Calculated properties

## Sn5SiGe6 (space group P3m1), -3% biaxial strain in the (11-20) plane
PBEsol results
remark: doubtful
strain energy: 18.15 meV/atom

## LaYAl2O6 (space group No. 44), +0.5% (001) biaxial strain
PBE results
strain energy: 0.513 meV/atom
⟨σ_∥⟩ (tension positive): 1.795 GPa

## CaLa2TiO6 (space group No. 14), -0.75% uniaxial strain parallel to [010]
PBEsol results
strain energy: 0.370 meV/atom
uniaxial stress (tension positive): -1.115 GPa

## 2H-WSe2, -4.5% uniaxial strain parallel to [0001]
PET-OMat-S+D3(BJ) (machine-learned potential) results
strain energy: 9.697 meV/atom
uniaxial stress (tension positive): -3.897 GPa